Computed values

* bixbyite In$_{2}$O$_{3}$, substitutional Re impurity at the In site, on the In site with 6 O neighbours at a mean 2.18 Å, net spin 2 μB at charge +2 and 3 μB at charge +1, in a metastable form at charge +2: DD-r²SCAN (remark: such values missed their lab check) classical (Franck-Condon) emission energy for radiative electron capture at charge +2 0.41 eV, vertical absorption energy for exciting an electron from the defect at charge +1 to the conduction band 2.37 eV
* monoclinic ZrO$_{2}$, complex of a substitutional Cl impurity at the O site and a substitutional Hf impurity at the Zr site, charge 0, spin 1/2, on the O site with 3 Zr at a mean 2.09 Å, about C1 symmetry, nucleus: Zr with 6 O at 2.10 to 2.27 Å and 1 Cl at 2.44 Å, with the most spin: DD-PBE0 on HSE06 geometries (remark: not checked against measurements) quadrupole interaction constant eQV_zz/h for zirconium-91 -25.2 MHz
* amorphous Na2Si2O5, reaction Si-O + HF → Si-F + H-O of one molecule with one Si-O bond, at one 1.61 Å bond picked as typical, with the attacked Si bonded to 4 O, and the leaving O to 2 Si at an angle of 162° to the bond: r²SCAN+rVV10 (remark: this method missed its lab check on reaction energies; a learned potential made the glass; other bonds change too; the search is unsure in glasses with a metal) ΔG$_{rxn}$ (25 °C, each gas at 1 bar) 0.29 eV, ΔG$_{rxn}$ (400 °C, each gas at 1 bar) 0.87 eV, ΔG$_{rxn}$ (900 °C, each gas at 1 bar) 1.62 eV
* aqueous cleavage of the Si-Si bond of SiH(OH)-SiH2 in the ring SiH(OH)(SiH2)5 (a cluster model of amorphous silicon) by F⁻, 3 further explicit waters, etchant at 1 mol/L, associative path: ωB97M-V/SMD//B3LYP-D4 (remark: this method missed its lab check) complexation free energy at 25 °C (reactant complex minus separated reactants) 18.0 kJ mol⁻¹, Gibbs free energy of the first transition state (Si-F bond formation) relative to the separated reactants at 25 °C 36.9 kJ mol⁻¹, free energy of intermediate 1 (adduct) at 25 °C with respect to the separated reactants 30.5 kJ mol⁻¹, ΔG of the second intermediate vs. separated reactants (bond broken, new group bound to the center, 25 °C) 35.7 kJ mol⁻¹, Gibbs free energy of TS3 (H transfer) relative to the separated reactants at 25 °C 39.4 kJ mol⁻¹, free energy of the product complex with respect to the isolated reactants at 25 °C -55.7 kJ mol⁻¹